DFT results

| Formula | Space group | System | Theory | Result | measured |
|---|---|---|---|---|---|
| tetragonal INPu | P4/nmm, #129 | - | r²SCAN+rVV10 | 5p orbital population per I atom (occupied states) 5.1; iodine 5p band centre (filled states only, valence band top at zero) -2.98 eV | - |
| α-quartz-type AsBO4 | - | electron carriers | r²SCAN with spin–orbit coupling | thermoelectric power (TEP) at 300 K with doping of 1e+21 per cubic centimetre -15 μV K⁻¹ | - |
| orthorhombic Hf2IrPt | Cmcm, #63 | - | r2SCAN | V_zz(Ir) -13.9 ×10²¹ V/m²; electric field gradient asymmetry η at the iridium nucleus 0.81; abs(C_Q) for Ir 275 MHz; position of the highest-frequency peak in the iridium NQR spectrum 152 MHz; V_zz(Pt) 8.29 ×10²¹ V/m²; electric field gradient asymmetry η at the platinum nucleus 0.98 | - |
| rhombohedral InPdPtSr | R3m, #160 | - | r2SCAN | luminous transmittance T_lum for a 10 nm thin film 43 % | - |
| orthorhombic NbPdPt | Imm2, #44 | - | r2SCAN | V_zz(Pt) 9.13 ×10²¹ V/m²; electric field gradient asymmetry η at the platinum nucleus 0.17 | - |
| WCrB2 | Amm2 | - | r²SCAN with spin–orbit coupling | μ_orb of Cr (spins ∥ a) 0.034 μB; orbital magnetic moment of chromium with spins along c 0.010 μB | - |
| Ba6SnNb4O18 | R-3m | Sb on Sn's site, in the growth that favours it most | r²SCAN with HSE06 band edges | ΔH_f (E_F = E_VBM + E_g/2) -0.74 eV | - |
| hexagonal AlAu3La | P63/mmc, #194 | - | r2SCAN | V_zz(Au) -21.7 ×10²¹ V/m²; electric field gradient asymmetry η at the gold nucleus 0.23 | - |
| tetragonal BaPtSc | P4/nmm, #129 | - | r²SCAN+rVV10 | Drude plasma energy ħΩ_p 1.64 eV; Fermi-surface rms average of v_F 2.26 ×10⁵ m/s; bulk resistivity × electron mean free path 47.7 ×10⁻¹⁶ Ω m²; min. plasma freq. 0.95 eV; maximum plasma frequency 1.90 eV; figure of merit ρλ along the optimal transport axis 37.5 ×10⁻¹⁶ Ω m² | - |
| monoclinic Bi6HfO16P2 | C2, #5 | hafnium-site aluminum, optimal growth conditions for forming the defect | r²SCAN with HSE06 band edges | formation energy (charge 0, Fermi level at VBM) 1.09 eV; formation energy (charge -1, Fermi level at VBM) 1.83 eV | - |
| trigonal Bi3STe2 | P-3m1, #164 | mobile holes (h⁺) | HSE06 with spin–orbit coupling | thermoelectric power (TEP) at 900 K with doping of 1e+18 per cubic centimetre 1 μV K⁻¹; thermoelectric power (TEP) at 900 K with doping of 1e+19 per cubic centimetre 4 μV K⁻¹; thermoelectric power (TEP) at 900 K with doping of 1e+20 per cubic centimetre 28 μV K⁻¹ | - |
| hexagonal Au2MgScSi2 | P-6m2, #187 | - | r2SCAN | V_zz(Au) 6.76 ×10²¹ V/m²; electric field gradient asymmetry η at the gold nucleus 0.00; abs(C_Q) for Au 89.4 MHz; position of the highest-frequency peak in the gold NQR spectrum 44.7 MHz | - |
| La2IrAgC | P4/mmm | 193Ir Mössbauer spectrum | r2SCAN | nuclear quadrupole splitting of Ir -10.64 mm/s; V_zz(Ir) -69.0 ×10²¹ V/m²; electric field gradient asymmetry η at the iridium nucleus 0.00 | - |
| tetragonal AuGa7La2 | P-4m2, #115 | 197Au Mössbauer effect | r2SCAN | nuclear quadrupole splitting of Au -1.91 mm/s; V_zz(Au) -18.0 ×10²¹ V/m²; electric field gradient asymmetry η at the gold nucleus 0.00 | - |
| hexagonal GeSb4Te7 | P-3m1, #164 | - | r²SCAN+rVV10 | V_zz(Ge) 0.53 ×10²¹ V/m²; abs(C_Q) for Ge 2.51 MHz; position of the highest-frequency peak in the germanium NQR spectrum 0.419 MHz | - |
| triclinic CeHg2I8Rb | P-1, #2 | - | r²SCAN+U | V_zz(Hg) -30.8 ×10²¹ V/m²; electric field gradient asymmetry η at the mercury nucleus 0.87 | - |
| hexagonal Al3CoNb2 | P63/mmc, #194 | - | r²SCAN with spin–orbit coupling | orbital magnetic moment of niobium with spins along c 0.014 μB | - |
| SiC(111)B (F-43m)/HfO2(111) (Fm-3m) heterojunction | - | - | r²SCAN+rVV10 with HSE06 band edges | valence band offset ΔE_v (positive if lower in HfO2) 3.93 eV; conduction band offset ΔE_c (positive if lower in HfO2) 0.72 eV | the interface of HfO2 with SiC (4H): conduction band offset 1.1 eV (HfO2's edge is the higher); the interface of SiC with HfO2 (amorphous): valence band offset 1.74 eV (in size, film, approximate) |
| BaO4W-II | - | barium-site potassium, Wyckoff position 4e at (0.5, 0.56, 0.85) | r²SCAN with HSE06 band edges | (+1/0) thermodynamic transition level above the valence band edge 1.04 eV | - |
| rhombohedral Ir2Ni15Y2 | R-3m, #166 | - | r2SCAN | V_zz(Ir) 7.00 ×10²¹ V/m²; electric field gradient asymmetry η at the iridium nucleus 0.00; abs(C_Q) for Ir 138 MHz; position of the highest-frequency peak in the iridium NQR spectrum 69.1 MHz | - |
| monoclinic Cr2Na3S6U | C2/m, #12 | - | HSE06 | computed energy gap 0.5 eV | - |
| rhombohedral Ce3Na4PbS8 | R-3m, #166 | - | r2SCAN | 4f orbital population per Ce atom (occupied states) 1.1; occupied Ce 4f band center relative to the Fermi level -0.63 eV | - |
| tetragonal GeO3Ti | I4/m, #87 | - | r²SCAN+U with spin–orbit coupling | intrinsic Seebeck coefficient at 900 K -394 μV K⁻¹ | - |
| monoclinic MnSeO4·H2O | C2/c, #15 | at a temperature of 300 K | r²SCAN+U | wavenumber below which vibrational modes carry 90% of the heat current 173 cm⁻¹ | - |